Computed values

ωB97M-V/C-PCM//B3LYP-D4 run on aqueous Si–O bond hydrolysis in the SiGe oxide cluster model Si(OH)₃-OGe(OH)₃, associative route in pure H₂O, 3 explicit waters in addition to the reactants (remark: this method missed its lab check) finished: Gibbs free energy barrier at 25 °C (largest rise from the reactants or any preceding minimum) = 85.9 kJ mol⁻¹, log₁₀(k_TST/s⁻¹) per bond (pure H₂O, 25 °C) = -2.3